formula & case & functional & remark & result \\
\hline
bare W(110) & reaction Hf(MeCp)2Me(OMe) → C14H19HfO* + H* (by C-H scission; Hf(MeCp)2Me(OMe) = methoxo(methyl)bis(methylcyclopentadienyl)hafnium) at a full inhibitor layer of 3-hexyne (bound by hexyne → C6H9* + ½ H2; 3.4 per nm²), 1.48 nm² cell, gas at 10 Pa & transition-state theory on rev-vdW-DF2//r2SCAN+rVV10 & not checked against measurements; a product has no bond to the surface, and might desorb; with estimated vibrations & log k$_{b}$ (base 10, backward reaction, s⁻¹) at 250 °C 4.4 \\
bare Mo(110) & reaction SiH3(NiPr2) → SiH2(NiPr2)* + H* (SiH3(NiPr2) = (diisopropylamino)silane) at a full inhibitor layer of butanethiol (bound by BuSH → C4H9S* + ½ H2; 5.9 per nm²), less one molecule per cell,, 1.54 nm² cell, gas at 10 Pa & transition-state theory on optB88-vdW//r2SCAN+rVV10 & not checked against measurements; from a constrained structure, not a true saddle; other bonds change too; the top may be a constrained point on the way into the layer; with estimated vibrations & log k$_{b}$ (base 10, backward reaction, s⁻¹) at 250 °C 3.6 \\
clean Ru(0001) surface & reaction Hf(NMe2)4 → C8H23HfN4* + H* (by C-H scission; Hf(NMe2)4 = tetrakis(dimethylamido)hafnium) at a full inhibitor layer of iodoethane (bound by EtI → C2H4* + I* + ½ H2; 2.5 per nm²), less one molecule per cell,, 1.57 nm² supercell, gas pressure 10 Pa & transition-state theory on r2SCAN+rVV10 & not checked against measurements; no path to this product was searched; the inhibitors move aside, over an unknown barrier; with estimated vibrations & log k$_{b}$ (base 10, backward reaction, s⁻¹) at 250 °C 4.9 \\
amorphous HfO$_{2}$ surface with an OH density of 6.7 nm⁻² & reaction aniline → aniline* (which only swaps a proton with the surface), 1.19 nm² supercell, gas pressure 10 Pa & transition-state theory on r2SCAN+rVV10 & this method missed its lab check on sticking probabilities; one patch of a glass that a learned potential made; other bonds change too; the saddle may be that of another motion; the step only swaps a proton, and leaves the molecule whole; with estimated vibrations & log k$_{b}$ (base 10, backward reaction, s⁻¹) at 250 °C 2.0 \\
amorphous Al2O3 with 7.2 OH per nm² & reaction O-H* + CoCp(CO)2 → O-Co(CO)2* + CpH (CoCp(CO)2 = dicarbonyl(cyclopentadienyl)cobalt), 1.11 nm² cell, gas at 10 Pa & transition-state theory on ωB97M-V//r2SCAN+rVV10 & r2SCAN+rVV10 missed its lab check on sticking probabilities; one patch of a glass that a learned potential made; the slab has a lower form & log k$_{b}$ (base 10, backward reaction, s⁻¹) at 250 °C 5.5; log10 of the probability of reaction per gas-surface collision at 250 °C -13.3 \\
bare Cu(111) & reaction HfCp(NMe2)3 → C11H22HfN3* + H* (by C-H scission; HfCp(NMe2)3 = (cyclopentadienyl)tris(dimethylamido)hafnium) at a full inhibitor layer of benzenethiol (bound by PhSH → C6H5S* + ½ H2; 5.4 per nm²), less one molecule per cell,, 1.48 nm² cell, gas at 10 Pa & transition-state theory on optB88-vdW//r2SCAN+rVV10 & not checked against measurements; a higher saddle may lie on the way; a product has no bond to the surface, and might desorb; a surface atom is drawn up, over an unknown barrier; an unconfirmed saddle; with estimated vibrations & log k$_{b}$ (base 10, backward reaction, s⁻¹) at 250 °C 0.5 \\
bare TiN(100) & reaction MoO2Cl2 → MoO2Cl* + Cl* at a full inhibitor layer of acetylacetone (enol) (bound by Hacac → C5H7O2* + ½ H2; 3.4 per nm²), 1.78 nm² cell, gas at 10 Pa & transition-state theory on rev-vdW-DF2//r2SCAN+rVV10 & not checked against measurements; with estimated vibrations & log k$_{b}$ (base 10, backward reaction, s⁻¹) at 400 °C 3.1 \\